rhombohedral yttrium magnesium scandium sulfide Y₃MgSc₃S₈ in No. 166 | r2SCAN | reflectance at 450 nm 8 % | reflectance at 550 nm 9 % | reflectance at 633 nm 34 % | reflectance at 650 nm 39 %
orthorhombic barium holmium telluride BaHo₂Te₄ in No. 62 | r²SCAN+rVV10 | DOS effective mass md* of the conduction band 0.50 mₑ | CB effective density of states at room temperature 8.8e+18 per cm³ | spacing of the two lowest CBs 0.22 eV | effective mass of a hole (m*h) 0.50 mₑ | density of states effective mass of holes 0.79 mₑ | effective density of states at the valence band edge at room temperature 1.8e+19 per cm³
NaLiPbCl4 in Imma | r²SCAN shifted to the HSE06 gap + spin-orbit coupling | na(589 nm) 1.88 | refractive index nb at 589 nm 1.89 | refractive index n in the crystallographic c direction at λ = 589 nm 1.91
orthorhombic intermetallic BaAg₃Sn in No. 74 | r2SCAN | barium electric field gradient (Vzz) 5.32 ×10²¹ V/m² | η of the EFG at Ba 0.37 | absolute value of eQV_zz/h at the barium nucleus 30.4 MHz | Ba NQR frequency ν_NQR (highest line) 15.5 MHz | tin electric field gradient (Vzz) 7.01 ×10²¹ V/m² | η of the EFG at Sn 0.98
Sc2Mo4Zn3C3 in C2/c | r2SCAN | shortest Mo–C distance 2.06 Å | shortest Sc–C distance 2.31 Å | first-neighbor distance r(Zn–Zn) 2.66 Å
orthorhombic intermetallic Ca₃Pd₃Tl₂Pb in No. 38 | r2SCAN | N(EF) 0.41 per eV per atom
tetragonal intermetallic NiPd₂Ag in No. 123 | r2SCAN | net magnetic moment μ 0.0 μB per atom
tetragonal intermetallic Sc₃Sn₂ in No. 127 | r2SCAN | real part ε1 of the complex permittivity for 633 nm light 1.6 | imaginary part of the relative permittivity at 633 nm 16
Ca3Au2In3 in P-62m | r2SCAN | mean Ca Bader volume 14.1 Å³ | mean Au Bader volume 32.0 Å³ | mean In Bader volume 32.2 Å³
tetragonal intermetallic Ga₅Al₂ in No. 127 | r2SCAN | unscreened plasma energy of the conduction electrons 9.20 eV | lowest plasmon frequency 14.29 eV | plasmonic figure of merit −ε′/ε″ at 633 nm 2.5 | solar absorptance at zero transmittance 9 % | T_lum (film thickness 10 nm) 9 % | spectral width of the hyperbolic regime 0.00 eV
rhombohedral cadmium manganese neptunium oxide Cd₂MnNpO₆ in No. 148 | r²SCAN+U | effective density of states at the valence band edge at room temperature 7e+19 per cm³ | VB1–VB2 splitting in the spin channel of the VBM 0.34 eV | energy separation between the spin-up and spin-down valence-band maxima 1.65 eV
tetragonal Ba₂TeSe in No. 123 | r²SCAN+rVV10 | in-plane (ab) electron effective mass 0.34 mₑ | effective mass of electrons along the crystallographic c axis 0.59 mₑ